DFT results

[DFT-HSE06] Tl₄Nb₂S₁₁ (P1̄): computed minimum direct energy gap = 1.89 eV, computed energy gap including spin-orbit interaction = 1.80 eV, computed direct gap E_g,dir with spin-orbit coupling included = 1.86 eV